1. In2SnS4 (Pnma), (100) surface: r2SCAN+rVV10 surface formation energy 0.51 J m-2
2. TeSO6 (P-1): r2SCAN+D4 average volume per atom 12.7 Å3/atom
3. Ta4Mn4La5Sr3O24 (P1): DFT-r2SCAN calculated bandgap 0.34 eV
4. Sr3Cd2As2S2 (R-3m): r2SCAN+rVV10 average volume per atom 26.3 Å3/atom
5. ZrAg2SiO5 (Pnma), non-spin-polarized: DFT-r2SCAN density 6.00 g/cm3, cohesive energy 5.63 eV/atom
6. hexagonal Ga2S3 (P6_1): DFT-r2SCAN total magnetic moment per atom 0.00 μ_B/atom
7. Al2CdSiAs4 (I-42m): G0W0 with spin-orbit coupling calculated bandgap 2.27 eV
8. strontium nickel oxide SrNiO3 (Pnma): r2SCAN+U ⟨γ⟩_Wulff 0.96 J m-2, proportion of the equilibrium particle surface occupied by the dominant facet type 51 %, particle flatness (Wulff model) 1.06, elongation ratio of the Wulff shape 2.47, equilibrium morphology sphericity 0.83, formation energy ΔEf for a 5 nm crystallite -1.767 eV/atom
9. Ti18O17N13 (Amm2): DFT-r2SCAN B0 200 GPa
10. CaMo3Se4 (P-1): DFT-r2SCAN density 5.86 g/cm3, energy above the convex hull of competing phases 36 meV/atom, cohesive energy 4.60 eV/atom
11. LiSi2N3 (Cmc21): DFT-HSE06 average volume per atom 9.7 Å3/atom
12. GeSi2N4 (I-42d): DFT-r2SCAN formation energy from the elements -0.82 eV/atom
13. calcium europium manganese nitride Ca5EuMn2N6 (Pm), He interstitial: DFT-r2SCAN He–host binding energy for a single guest atom -0.45 eV, V(host + one He atom) − V(host) 2.0 Å³, change in the cell's net magnetic moment due to a single helium interstitial 0.00 μ_B
14. manganese osmium silicide Mn3Os2Si (Immm): DFT-r2SCAN density 12.13 g/cm3, energy above the convex hull of competing phases 16 meV/atom, cohesive energy 5.30 eV/atom, density of states at the Fermi level 0.38 per eV per atom
15. cadmium aluminum sulfide CdAl2S4 (I-42m), (1 1 0) surface: r2SCAN+rVV10 surface formation energy 0.71 J m-2
16. scandium copper phosphide ScCu2P2 (I4/mmm): DFT-r2SCAN density 5.43 g/cm3, cohesive energy 4.30 eV/atom, density of states at the Fermi level 0.35 per eV per atom
17. La2Rh2In (P4/mbm), (001) surface: RPBE (remark: on (001), next to In, La and Rh) dissociative adsorption barrier of gas-phase N2 (RPBE) 1.60 eV, RPBE dissociative adsorption energy of N2 (adjacent fragments) -0.68 eV
18. scandium carbide Sc4C3 (R-3m): r2SCAN+rVV10 density 3.56 g/cm3, energy above the convex hull of competing phases 133 meV/atom, cohesive energy 6.25 eV/atom
19. In32GaBi31O (Pm): r2SCAN+rVV10 density 8.67 g/cm3, cohesive energy 2.66 eV/atom, density of states at the Fermi level 0.233 per eV per atom
20. Cs2RbAl2AsSe3 (P21/m), (10-1) surface: band alignment in G0W0 (on r2SCAN's bands) IP (G0W0) 3.76 eV, E_vac − E_CBM (G0W0, most stable face) 0.57 eV
21. PtCs2Te2S(0 0 1) surface (P-1): r2SCAN+rVV10 E_vac − E_VBM (semilocal DFT) 3.14 eV, electron affinity Eea calculated with a semilocal XC functional 2.01 eV
22. V4AlC3 MAX phase (P63/mmc): DFT-r2SCAN B0 232 GPa
23. Ti5Nb4Pt6B18 (R-3m): DFT-r2SCAN (remark: the magnetic order is undecided) total magnetic moment per atom 0.01 μ_B/atom
24. Ta2W3Ni4 intermetallic (I4mm): DFT-r2SCAN density 15.21 g/cm3, energy above the convex hull of competing phases 91 meV/atom, cohesive energy 6.64 eV/atom, density of states at the Fermi level 0.52 per eV per atom